Computed values

Crystal; Space group; Case; Theory; Remark; Result
β-Ga2O3; C2/m; Cr on Ga's site, charge +2, spin 1/2, on the Ga site with 4 O at a mean 1.84 Å, about Cs symmetry, nucleus: Ga with 6 O at 1.91 to 2.13 Å, 3.44 Å from the atom with the most spin, mean of 2 alike; DFT-HSE06; the isotropic part lacks core polarization; "isotropic ⁶⁹Ga hyperfine coupling a 28.2 MHz; axial ⁶⁹Ga hyperfine coupling b (A∥ = a + 2b) 2.02 MHz"
otherwise H-covered Si0.75Ge0.25(001)-2×1, strained to the lattice of Si (−1.0%); -; reaction Ge2H6(g) → GeH3* + GeH3* (dissociative adsorption) at the two atoms of one dimer (bare Ge and bare Ge), 2.36 nm² cell; r2SCAN+rVV10; one random arrangement of the alloy; "zero-point correction to the activation barrier (from the adsorbed state) -0.08 eV; zero-point correction to the transition-state energy (relative to the separated reactants) -0.06 eV; zero-point correction to the adsorption energy before reaction 0.01 eV"
gaseous RuCpH(CO)2⁻; -; doublet, anion of: dicarbonyl(cyclopentadienyl)hydridoruthenium; ωB97X-D3(BJ); the ion is at best metastable; "Hirshfeld spin population on the cyclopentadienyl ligand 0.18; Hirshfeld spin population on the lone H on the central Ru 0.00; lowest Hirshfeld spin population on one carbonyl ligand 0.14; highest Hirshfeld spin population on one carbonyl ligand 0.30"
ring cleavage of surface-bound cyclo[C(CC)CHCH(O)CHCH] to give the open-chain species CHCHCH(O)CHCCC* on Ru(10-11); -; -; harmonic transition-state theory on RPBE//rev-vdW-DF2; -; "log10 of the forward rate constant in s⁻¹ (200 °C) 2.3; log10 of the forward rate constant in s⁻¹ (300 °C) 4.3; log10 of the forward rate constant in s⁻¹ (400 °C) 5.7; log10 of the backward rate constant in s⁻¹ (300 °C) 6.9"
Ni_6 cluster on the clean Ta-terminated θ-TaN(0001) surface; -; unreacted with the surface; r2SCAN+rVV10; "this method missed its lab check; the program warned about an electronic state; the slab's magnetism may be an artefact"; energy of the heaped or upright form less the flat-lying form 2.05 eV
amorphous In-Zn oxide (In:Zn = 1:1); -; defect-free; HSE06 on r2SCAN geometries; "such values missed their lab check; a learned potential made the glass"; "mean size of the quadrupole coupling C_Q of ⁶⁷Zn (highest of 4 quenched samples) 23.2 MHz; scatter (1σ) of the mean size of the quadrupole coupling C_Q of ⁶⁷Zn (over 4 quenched samples) 1.7 MHz"
amorphous multicomponent oxide with In, Ga and Zn cations in a mole ratio of 3:2:1; -; "O atom (bonded to 3 In and 1 Ga; 2.77 Å from the defect) at an O vacancy holding one H (charge +1; as H on metal; the missing O was bonded to 3 In and 1 Ga; nearest metals Ga at 2.1 Å, In at 2.2 Å, In at 2.3 Å, In at 2.6 Å and Zn at 3.6 Å)"; DFT-r2SCAN; "not checked against measurements; a learned potential made the glass; without the cell's charged background, about 0.2 eV higher per unit of positive charge; with the core hole its sign may differ"; "initial-state O 1s binding-energy shift (relative to its element's mean in the defect-free film) 0.27 eV; initial-state O 1s binding-energy shift (relative to the same atom without the defect) -0.04 eV"
cubic elemental rhodium; Fm-3m; V_Rh at the (111) ISF; DFT-r2SCAN; not checked against measurements; segregation energy (on the site nearest the fault plane, negative if bound) -0.263 eV
amorphous multicomponent oxide with In, Ga and Zn cations in a mole ratio of 1:1:4; -; O atom (bonded to 4 Zn at 1.89 to 2.08 Å), defect-free, quenched sample 4; LAK on r2SCAN geometries; "such values missed their lab check; a learned potential made the glass"; quadrupole coupling C_Q of ¹⁷O 1.91 MHz
a free-standing (111) film of 5 cation layers cut from cubic (Fm-3m) ZrO2; -; at -1.5% biaxial strain, bare, held to its symmetry; r2SCAN+rVV10; "not checked against measurements; keeps its phase only while its symmetry is held"; "mean bond length in cation layer 1 (counted from the surface, mean of both faces) 2.188 Å; mean bond length in cation layer 2 (counted from the surface, mean of both faces) 2.187 Å; mean bond length in cation layer 3 (counted from the surface, mean of both faces) 2.192 Å"
aqueous cleavage of the Si-O bond of SiF2-O in the ring SiF2O(SiH2O)4 (a cluster model of SiO2) by H3PO4; -; 3 further explicit waters, etchant at 1 mol/L, associative path; ωB97M-V/SMD//B3LYP-D4; "this method missed its lab check; in ωB97M-V/SMD it lies below a neighboring minimum, so is no barrier from that side"; Gibbs energy of the second transition state relative to the separated reactants (H transfer, 25 °C) 42.2 kJ/mol
Al in place of one Ir atom 2.3 Å below the Al/Ir-terminated IrAl(110) surface; -; -; rev-vdW-DF2; this method missed its lab check on pure metals; "substitution energy (Al taken from solid Al, Ir returned to solid Ir) 1.09 eV; segregation energy (from the like site 4.4 Å deep, negative if this site is favored) -0.76 eV"